crystal & space group & system & method & specific surface energy [J/m2] \\
\hline
Mg3Zr4N7 & R3m & (0001) surface & DFT (r2SCAN) & 1.60 \\
CoGe2 (cobalt germanide) & I4/mcm, no. 140 & (100) surface & DFT (r2SCAN) & 1.14 \\
TaIr4Si & P21/m & (001) surface & DFT (r2SCAN) & 1.83 \\
intermetallic Ta4PdPb (001) & P4/nmm, no. 129 & - & r2SCAN+rVV10 & 0.37 \\
Rb2HgI2Cl2 (100) & P2_1/m, no. 11 & - & r2SCAN+rVV10 & 0.18 \\
TiTa3Si2 (titanium tantalum silicide) & Cmmm, no. 65 & (010) surface & DFT (PBEsol) & 3.05 \\
ScHf5Pd16Si7 & I4mm & (110) surface & DFT (r2SCAN) & 1.86 \\
NiZnP (nickel zinc phosphide) & P4/nmm, no. 129 & (100) surface, ISPIN = 1 & DFT (r2SCAN) & 1.04 \\
Na3IrAu2Sn3 & P-62m & (10-10) surface & DFT (r2SCAN) & 0.60 \\
intermetallic SrErPt4 (110) & F-43m, no. 216 & - & DFT (r2SCAN) & 1.30 \\
Ti3BO (130) & Pmn2_1, no. 31 & - & DFT (r2SCAN) & 2.62 \\
V2Mn3As3 & P63/mcm & (11-22) surface & r2SCAN+rVV10 & 1.01 \\
Zn2GeTe4 (001) & I-42m, no. 121 & - & r2SCAN+rVV10 & 0.48 \\
Ge(SO3)(SeO3) & P2_13, no. 198 & (100) surface & r2SCAN+rVV10 & 0.93 \\
ScNi3Cu2 & R3m & (11-23) surface, no spin & DFT (r2SCAN) & 2.06 \\
LaNiC2 (lanthanum nickel carbide) & Amm2, no. 38 & (211) surface, ISPIN = 1 & DFT (PBEsol) & 1.50 \\